First-principles data

With rev-vdW-DF2, we obtain for *Mo(NH2)F → *MoF + *NH2 on β-Mo2N(001) (Mo/N-terminated) a Mo–N distance in the transition state, breaking bond of 2.95 Å, a ν_imag of the transition state (magnitude, slab frozen) of 160 cm-1, a net charge on the adsorbate at the saddle point (Bader partitioning) of -0.45 e and a zero-point energy contribution to the forward activation barrier of -0.05 eV.